DFT results

| crystal | symmetry | case | method | fractional {2−16} facet area of the equilibrium crystal shape (ECS) [%] |
|---|---|---|---|---|
| CsTi24O6N21 | P-31m, no. 162 | face: (2 -1 6) | r²SCAN | 35 |